alpha-niobium hemicarbide (Pnma, #62), dilute Bi solute
functional: DFT (r2SCAN)
remark: it replaces Nb
enthalpy of dissolution per solute atom at saturation: 4.00 eV
ΔV on adding the solute: 5.6 Å³ per solute atom

PrPdZn (P-62m, #189), dilute Al solute
functional: DFT (r2SCAN)
remark: it replaces Zn
enthalpy of dissolution per solute atom at saturation: 0.03 eV
ΔV on adding the solute: 1.6 Å³ per solute atom